Relaxed structures from a DFT study of the reaction C3H8(g) → CH(CH3)2* + H* (dissociative adsorption; CH(CH3)2 goes to the Al atom and H to the N atom) at two bonded surface atoms (bare Al and bare N) on clean AlN(11-20)

They can include metastable forms, forms that only their symmetry keeps from distorting, and reference structures, such as a clean host or a free molecule. Many lattices were held, and may come from another functional. Learned potentials proposed many of the starting structures, and made any amorphous part.

A slab (40 Al, 3 C, 24 H and 40 N atoms), relaxed in r2SCAN+rVV10 with the first 32 atoms held:
107
Lattice="10.7519 0 0 0 9.9456 0 0 0 25" pbc="T T F"
H 3.729 1.994 6
H 9.105 1.994 6
H 1.647 4.48 6
H 7.022 4.48 6
H 3.729 6.966 6
H 9.105 6.966 6
H 1.647 9.453 6
H 7.022 9.453 6
H 1.376 2.213 6.469
H 6.752 2.213 6.469
H 4 4.699 6.469
H 9.376 4.699 6.469
H 1.376 7.186 6.469
H 6.752 7.186 6.469
H 4 9.672 6.469
H 9.376 9.672 6.469
Al 0.896 0 7.3
Al 6.272 0 7.3
N 0.896 1.898 7.3
N 6.272 1.898 7.3
Al 4.48 2.486 7.3
Al 9.856 2.486 7.3
N 4.48 4.385 7.3
N 9.856 4.385 7.3
Al 0.896 4.973 7.3
Al 6.272 4.973 7.3
N 0.896 6.871 7.3
N 6.272 6.871 7.3
Al 4.48 7.459 7.3
Al 9.856 7.459 7.3
N 4.48 9.357 7.3
N 9.856 9.357 7.3
Al 3.559 0.023 8.845
Al 8.935 0.023 8.845
Al 1.817 2.51 8.845
Al 7.191 2.512 8.845
Al 3.562 4.996 8.846
Al 8.934 4.996 8.844
Al 1.816 7.482 8.845
Al 7.191 7.481 8.845
N 3.598 1.911 8.862
N 8.973 1.911 8.861
N 1.779 4.398 8.861
N 7.152 4.399 8.867
N 3.597 6.884 8.861
N 8.974 6.884 8.863
N 1.777 9.371 8.862
N 7.153 9.37 8.861
Al 0.883 0.018 10.392
Al 6.26 0.017 10.391
N 0.91 1.917 10.393
N 6.287 1.917 10.392
Al 4.492 2.505 10.391
Al 9.867 2.504 10.391
N 4.467 4.403 10.393
N 9.843 4.403 10.39
Al 0.888 4.99 10.392
Al 6.261 4.99 10.408
N 0.908 6.889 10.393
N 6.286 6.889 10.391
Al 4.491 7.475 10.392
Al 9.865 7.477 10.394
N 4.465 9.375 10.391
N 9.84 9.376 10.394
Al 3.566 0.004 11.99
Al 8.941 0.003 11.994
N 3.587 1.9 11.954
N 8.962 1.899 11.957
Al 1.81 2.493 11.991
Al 7.181 2.495 11.991
N 1.796 4.389 11.956
N 7.165 4.39 11.972
Al 3.583 4.979 11.999
Al 8.946 4.976 11.986
N 3.583 6.874 11.954
N 8.961 6.873 11.961
Al 1.805 7.463 11.992
Al 7.175 7.458 11.995
N 1.786 9.359 11.957
N 7.164 9.357 11.955
Al 0.736 0.104 13.316
Al 6.105 0.1 13.307
Al 4.638 2.595 13.308
Al 10.023 2.588 13.306
Al 0.742 5.08 13.308
Al 4.639 7.563 13.307
Al 10.013 7.567 13.317
Al 6.148 5.062 13.397
N 0.904 1.872 13.484
N 6.271 1.868 13.48
N 4.486 4.361 13.488
N 9.861 4.356 13.477
N 0.896 6.847 13.486
N 6.268 6.85 13.482
N 4.47 9.332 13.481
N 9.851 9.335 13.488
H 7.695 4.453 14.609
C 7.359 4.547 15.668
H 6.266 4.675 15.732
H 7.751 6.676 15.741
H 7.256 2.387 15.836
H 9.151 5.641 16.13
C 8.069 5.76 16.246
H 8.835 3.088 16.259
C 7.75 3.229 16.325
H 7.851 5.861 17.313
H 7.483 3.235 17.386

A slab (40 Al, 3 C, 24 H and 40 N atoms), relaxed in r2SCAN+rVV10 with the first 32 atoms held:
107
Lattice="10.7519 0 0 0 9.9456 0 0 0 25" pbc="T T F"
H 3.729 1.994 6
H 9.105 1.994 6
H 1.647 4.48 6
H 7.022 4.48 6
H 3.729 6.966 6
H 9.105 6.966 6
H 1.647 9.453 6
H 7.022 9.453 6
H 1.376 2.213 6.469
H 6.752 2.213 6.469
H 4 4.699 6.469
H 9.376 4.699 6.469
H 1.376 7.186 6.469
H 6.752 7.186 6.469
H 4 9.672 6.469
H 9.376 9.672 6.469
Al 0.896 0 7.3
Al 6.272 0 7.3
N 0.896 1.898 7.3
N 6.272 1.898 7.3
Al 4.48 2.486 7.3
Al 9.856 2.486 7.3
N 4.48 4.385 7.3
N 9.856 4.385 7.3
Al 0.896 4.973 7.3
Al 6.272 4.973 7.3
N 0.896 6.871 7.3
N 6.272 6.871 7.3
Al 4.48 7.459 7.3
Al 9.856 7.459 7.3
N 4.48 9.357 7.3
N 9.856 9.357 7.3
Al 3.558 0.024 8.84
Al 8.933 0.023 8.843
Al 1.814 2.512 8.844
Al 7.193 2.515 8.844
Al 3.566 4.996 8.848
Al 8.93 4.996 8.844
Al 1.814 7.483 8.845
Al 7.191 7.479 8.844
N 3.595 1.913 8.859
N 8.974 1.911 8.862
N 1.782 4.4 8.865
N 7.146 4.401 8.875
N 3.597 6.883 8.864
N 8.974 6.884 8.861
N 1.777 9.372 8.863
N 7.154 9.368 8.858
Al 0.878 0.022 10.389
Al 6.266 0.015 10.39
N 0.907 1.922 10.391
N 6.289 1.915 10.387
Al 4.499 2.499 10.379
Al 9.862 2.504 10.397
N 4.474 4.397 10.412
N 9.839 4.402 10.387
Al 0.879 4.993 10.39
Al 6.272 4.992 10.441
N 0.906 6.891 10.392
N 6.283 6.887 10.382
Al 4.497 7.48 10.387
Al 9.859 7.476 10.396
N 4.465 9.379 10.388
N 9.84 9.375 10.39
N 3.575 1.914 11.939
N 7.17 9.343 11.943
Al 3.562 0.012 11.978
Al 8.942 -0.001 11.991
N 8.966 1.895 11.963
Al 1.793 2.501 11.989
Al 7.191 2.501 11.989
N 1.807 4.399 11.959
N 7.144 4.386 12.001
Al 3.577 5.007 11.954
Al 8.928 4.968 11.988
N 3.575 6.881 11.955
N 8.957 6.868 11.959
Al 7.164 7.439 11.995
Al 1.797 7.478 11.989
N 1.784 9.371 11.953
Al 0.732 0.112 13.315
Al 6.121 0.073 13.301
Al 4.646 2.519 13.29
Al 10.005 2.594 13.336
Al 0.722 5.098 13.288
Al 4.649 7.594 13.284
Al 10.003 7.563 13.322
N 6.267 1.84 13.444
N 0.9 1.881 13.486
N 4.486 4.343 13.506
N 9.867 4.364 13.453
N 6.238 6.847 13.456
N 0.899 6.859 13.483
N 9.853 9.333 13.482
N 4.46 9.358 13.472
Al 6.366 5.024 13.653
H 4.033 4.637 14.374
H 8.446 2.934 15.246
C 7.062 4.616 15.475
H 7.863 5.37 15.569
H 6.892 2.489 15.923
C 7.645 3.28 15.919
H 5.536 6.01 16.236
H 5.13 4.295 16.456
C 5.956 5.022 16.463
H 8.085 3.341 16.925
H 6.315 5.06 17.502

A slab (40 Al, 3 C, 24 H and 40 N atoms), relaxed in r2SCAN+rVV10 with the first 32 atoms held:
107
Lattice="10.7519 0 0 0 9.9456 0 0 0 25" pbc="T T F"
H 3.729 1.994 6
H 9.105 1.994 6
H 1.647 4.48 6
H 7.022 4.48 6
H 3.729 6.966 6
H 9.105 6.966 6
H 1.647 9.453 6
H 7.022 9.453 6
H 1.376 2.213 6.469
H 6.752 2.213 6.469
H 4 4.699 6.469
H 9.376 4.699 6.469
H 1.376 7.186 6.469
H 6.752 7.186 6.469
H 4 9.672 6.469
H 9.376 9.672 6.469
Al 0.896 0 7.3
Al 6.272 0 7.3
N 0.896 1.898 7.3
N 6.272 1.898 7.3
Al 4.48 2.486 7.3
Al 9.856 2.486 7.3
N 4.48 4.385 7.3
N 9.856 4.385 7.3
Al 0.896 4.973 7.3
Al 6.272 4.973 7.3
N 0.896 6.871 7.3
N 6.272 6.871 7.3
Al 4.48 7.459 7.3
Al 9.856 7.459 7.3
N 4.48 9.357 7.3
N 9.856 9.357 7.3
Al 3.559 0.023 8.844
Al 8.936 0.023 8.845
Al 1.815 2.512 8.845
Al 7.193 2.51 8.844
Al 3.558 4.996 8.845
Al 8.938 4.996 8.846
Al 1.815 7.481 8.845
Al 7.192 7.482 8.845
N 3.598 1.911 8.861
N 8.974 1.911 8.862
N 1.776 4.399 8.867
N 7.155 4.398 8.862
N 3.598 6.884 8.862
N 8.973 6.884 8.861
N 1.778 9.37 8.861
N 7.154 9.371 8.862
Al 0.884 0.017 10.391
Al 6.259 0.017 10.392
N 0.911 1.917 10.392
N 6.286 1.917 10.393
Al 4.492 2.503 10.39
Al 9.868 2.505 10.391
N 4.468 4.402 10.392
N 9.842 4.403 10.394
Al 0.885 4.99 10.409
Al 6.264 4.99 10.392
N 0.91 6.889 10.39
N 6.285 6.889 10.392
Al 4.49 7.476 10.394
Al 9.867 7.475 10.392
N 4.465 9.375 10.392
N 9.841 9.375 10.392
Al 3.567 0.003 11.992
Al 8.943 0.004 11.991
N 3.586 1.899 11.956
N 8.963 1.899 11.954
Al 1.806 2.495 11.992
Al 7.187 2.493 11.991
N 1.788 4.39 11.974
N 7.171 4.388 11.957
Al 3.568 4.975 11.989
Al 8.958 4.978 12
N 3.585 6.871 11.96
N 8.959 6.874 11.954
Al 1.799 7.459 11.993
Al 7.181 7.462 11.992
N 1.789 9.358 11.954
N 7.163 9.358 11.956
Al 0.731 0.101 13.307
Al 6.113 0.104 13.313
Al 4.647 2.587 13.305
Al 10.015 2.596 13.31
Al 6.116 5.076 13.311
Al 4.638 7.564 13.316
Al 10.015 7.565 13.306
Al 0.772 5.063 13.399
N 0.896 1.869 13.482
N 6.28 1.872 13.483
N 4.481 4.354 13.484
N 9.861 4.361 13.488
N 6.272 6.844 13.485
N 0.892 6.852 13.477
N 4.477 9.332 13.483
N 9.847 9.334 13.484
H 2.28 4.419 14.649
H 2.456 6.706 15.639
C 1.899 4.616 15.679
H 0.82 4.839 15.68
H 1.568 2.498 16.008
H 3.752 5.599 16.17
C 2.679 5.805 16.218
H 3.197 3.063 16.435
C 2.133 3.323 16.448
H 2.412 5.995 17.261
H 1.834 3.444 17.493

A slab (40 Al, 3 C, 24 H and 40 N atoms), relaxed in r2SCAN+rVV10 with the first 32 atoms held:
107
Lattice="10.7519 0 0 0 9.9456 0 0 0 25" pbc="T T F"
H 3.729 1.994 6
H 9.105 1.994 6
H 1.647 4.48 6
H 7.022 4.48 6
H 3.729 6.966 6
H 9.105 6.966 6
H 1.647 9.453 6
H 7.022 9.453 6
H 1.376 2.213 6.469
H 6.752 2.213 6.469
H 4 4.699 6.469
H 9.376 4.699 6.469
H 1.376 7.186 6.469
H 6.752 7.186 6.469
H 4 9.672 6.469
H 9.376 9.672 6.469
Al 0.896 0 7.3
Al 6.272 0 7.3
N 0.896 1.898 7.3
N 6.272 1.898 7.3
Al 4.48 2.486 7.3
Al 9.856 2.486 7.3
N 4.48 4.385 7.3
N 9.856 4.385 7.3
Al 0.896 4.973 7.3
Al 6.272 4.973 7.3
N 0.896 6.871 7.3
N 6.272 6.871 7.3
Al 4.48 7.459 7.3
Al 9.856 7.459 7.3
N 4.48 9.357 7.3
N 9.856 9.357 7.3
Al 3.559 0.023 8.844
Al 8.937 0.021 8.847
Al 1.816 2.509 8.844
Al 7.194 2.51 8.844
Al 3.559 4.997 8.844
Al 8.937 4.998 8.845
Al 1.813 7.482 8.846
Al 7.194 7.483 8.844
N 3.599 1.912 8.862
N 8.975 1.91 8.862
N 1.778 4.397 8.861
N 7.155 4.398 8.862
N 3.596 6.884 8.861
N 8.976 6.886 8.868
N 1.778 9.371 8.862
N 7.154 9.371 8.862
Al 0.882 0.015 10.392
Al 6.262 0.019 10.392
N 0.91 1.915 10.391
N 6.288 1.918 10.394
Al 4.493 2.505 10.391
Al 9.867 2.502 10.393
N 4.467 4.404 10.392
N 9.84 4.403 10.393
Al 0.883 4.99 10.389
Al 6.262 4.99 10.392
N 0.908 6.888 10.392
N 6.285 6.889 10.39
Al 4.489 7.477 10.39
Al 9.865 7.475 10.412
N 4.467 9.376 10.392
N 9.84 9.374 10.395
N 1.793 4.383 11.949
Al 3.567 0.006 11.989
N 3.589 1.901 11.955
N 8.963 1.896 11.958
Al 1.809 2.488 11.989
Al 7.186 2.491 11.994
N 7.166 4.387 11.961
Al 3.568 4.98 11.989
Al 8.948 4.98 11.995
N 3.579 6.875 11.952
N 8.961 6.875 11.981
Al 1.794 7.465 11.995
Al 7.181 7.463 11.986
N 1.79 9.36 11.954
N 7.164 9.36 11.96
Al 8.95 9.942 12
Al 0.734 0.1 13.311
Al 6.108 0.11 13.31
Al 4.638 2.594 13.313
Al 10.024 2.585 13.309
Al 0.744 5.078 13.301
Al 6.106 5.079 13.311
Al 4.629 7.57 13.304
Al 9.982 7.545 13.398
N 0.907 1.868 13.482
N 6.274 1.877 13.486
N 4.472 4.361 13.484
N 9.864 4.352 13.478
N 0.894 6.845 13.482
N 6.261 6.849 13.474
N 4.474 9.336 13.484
N 9.856 9.332 13.49
H 8.206 7.247 14.88
H 8.058 4.868 15.4
H 9.868 6.602 15.36
C 8.842 6.843 15.687
C 8.18 5.58 16.229
H 6.169 6.383 16.223
H 8.935 7.631 16.439
H 8.86 5.081 16.928
C 6.849 5.87 16.909
H 6.364 4.949 17.245
H 6.988 6.513 17.783

A slab (40 Al, 3 C, 24 H and 40 N atoms), relaxed in r2SCAN+rVV10 with the first 32 atoms held:
107
Lattice="10.7519 0 0 0 9.9456 0 0 0 25" pbc="T T F"
H 3.729 1.994 6
H 9.105 1.994 6
H 1.647 4.48 6
H 7.022 4.48 6
H 3.729 6.966 6
H 9.105 6.966 6
H 1.647 9.453 6
H 7.022 9.453 6
H 1.376 2.213 6.469
H 6.752 2.213 6.469
H 4 4.699 6.469
H 9.376 4.699 6.469
H 1.376 7.186 6.469
H 6.752 7.186 6.469
H 4 9.672 6.469
H 9.376 9.672 6.469
Al 0.896 0 7.3
Al 6.272 0 7.3
N 0.896 1.898 7.3
N 6.272 1.898 7.3
Al 4.48 2.486 7.3
Al 9.856 2.486 7.3
N 4.48 4.385 7.3
N 9.856 4.385 7.3
Al 0.896 4.973 7.3
Al 6.272 4.973 7.3
N 0.896 6.871 7.3
N 6.272 6.871 7.3
Al 4.48 7.459 7.3
Al 9.856 7.459 7.3
N 4.48 9.357 7.3
N 9.856 9.357 7.3
Al 3.56 0.023 8.844
Al 8.935 0.023 8.845
Al 1.817 2.51 8.844
Al 7.191 2.511 8.845
Al 3.562 4.996 8.845
Al 8.934 4.996 8.845
Al 1.816 7.483 8.844
Al 7.191 7.481 8.846
N 3.598 1.911 8.861
N 8.973 1.911 8.862
N 1.779 4.398 8.861
N 7.152 4.399 8.867
N 3.598 6.884 8.861
N 8.974 6.884 8.862
N 1.777 9.371 8.862
N 7.153 9.37 8.862
Al 0.883 0.019 10.392
Al 6.261 0.017 10.393
N 0.91 1.918 10.392
N 6.287 1.917 10.394
Al 4.492 2.505 10.39
Al 9.867 2.505 10.392
N 4.467 4.402 10.39
N 9.842 4.404 10.392
Al 0.886 4.991 10.391
Al 6.262 4.99 10.407
N 0.91 6.89 10.392
N 6.287 6.889 10.394
Al 4.493 7.476 10.391
Al 9.866 7.477 10.393
N 4.466 9.375 10.391
N 9.84 9.376 10.394
Al 3.568 0.004 11.989
Al 8.942 0.004 11.994
N 3.586 1.898 11.953
N 8.962 1.901 11.959
Al 1.81 2.494 11.99
Al 7.182 2.494 11.994
N 1.795 4.389 11.954
N 7.165 4.39 11.973
Al 3.58 4.979 11.992
Al 8.945 4.978 11.992
N 3.586 6.874 11.954
N 8.962 6.874 11.959
Al 1.809 7.465 11.99
Al 7.178 7.459 11.998
N 1.787 9.36 11.956
N 7.164 9.358 11.958
Al 0.737 0.107 13.314
Al 6.107 0.101 13.312
Al 4.636 2.595 13.307
Al 10.022 2.593 13.307
Al 0.743 5.081 13.307
Al 4.642 7.562 13.309
Al 10.019 7.567 13.311
Al 6.141 5.065 13.382
N 0.902 1.874 13.483
N 6.27 1.868 13.484
N 4.482 4.362 13.478
N 9.862 4.362 13.479
N 0.901 6.848 13.483
N 6.273 6.849 13.49
N 4.472 9.33 13.481
N 9.853 9.334 13.486
H 6.966 3.895 14.858
H 7.532 5.388 15.695
H 9.167 3.575 15.931
C 7.152 4.372 15.852
H 5.089 5.004 16.182
H 7.908 2.451 16.505
C 8.227 3.498 16.483
C 5.861 4.392 16.654
H 5.46 3.38 16.763
H 8.414 3.815 17.514
H 6.05 4.785 17.657
